DFT results

* LaMg3As3 (#62): r2SCAN conduction-band effective mass 0.42 m_0
* C7H8CuN4S2 (#2): r2SCAN+rVV10 conduction-band effective mass 18.00 m_0
* KBaBi (#194): r2SCAN+rVV10 conduction-band effective mass 0.17 m_0
* CsMgVO4 (#11): r2SCAN conduction-band effective mass 5.00 m_0
* MgCdTe2 (#156): r2SCAN+rVV10 conduction-band effective mass 0.33 m_0
* CuZn2AsO6 (#15): r2SCAN conduction-band effective mass 2.50 m_0
* Zn2TeF8 (#12): r2SCAN conduction-band effective mass 1.40 m_0
* KRhF4 (#14): r2SCAN conduction-band effective mass 4.10 m_0
* Ba3Gd4O9 (#146): r2SCAN conduction-band effective mass 0.76 m_0
* Y2GeCl2 (#164): r2SCAN+rVV10 conduction-band effective mass 0.32 m_0
* Ac(OH)3 (P63/m): r2SCAN conduction-band effective mass 0.52 m_0
* K2PdBr2Cl2 (#65): r2SCAN+rVV10 conduction-band effective mass 0.81 m_0